| Formula | Space group | System | Theory | Result |
|---|---|---|---|---|
| AcGaF<sub>6</sub> | R-3m, No. 166 | pressure: 8 GPa | DFT (PBEsol) | theoretical lowest direct band-gap energy E<sub>dir</sub> 6.442 eV |
| NaCl-type BaO | - | (001) in-plane biaxial strain of +2.4% | SevenNet-l3i5 (machine-learned potential) | V/N 22.8 Å3/atom |
| VWRhAu | Pmmm, No. 47 | - | DFT (PBEsol) | minimum optical phonon frequency ω<sub>min</sub> at the Γ point (imaginary modes negative) 81.09 1/cm |
| PbGe<sub>2</sub>Te<sub>3</sub> | Cm, No. 8 | - | DFT (r2SCAN) | V/N 31.1 Å3/atom |